Simulation summary

H_i–V_N in h-BN (at the measured lattice, charge 0, Cs symmetry, local vibrational mode: the only one, mainly a stretch of B-H) was studied in r²SCAN, where its anharmonic fundamental wavenumber (along this mode alone) equals 2584 cm-1, its anharmonic first-overtone wavenumber equals 5072 cm-1, its anharmonic fundamental wavenumber (with D in place of H) equals 1927 cm-1, its anharmonic H/D wavenumber ratio equals 1.341 and its anharmonic change of the wavenumber (from the harmonic one) equals -3.6 %.
Within r²SCAN, O_i–H_i in polar orthorhombic HfO2 (Pca21) (charge +1, at a 3-fold site of O, C1 symmetry, local vibrational mode: the highest of 4, mainly a stretch of O-H) (remark: the structure may be metastable in r2SCAN) is found to have an anharmonic fundamental wavenumber (along this mode alone) of 3429 cm-1, an anharmonic first-overtone wavenumber of 6654 cm-1, an anharmonic fundamental wavenumber (with D in place of H) of 2533 cm-1, an anharmonic H/D wavenumber ratio of 1.354 and an anharmonic change of the wavenumber (from the harmonic one) of -5.3 %.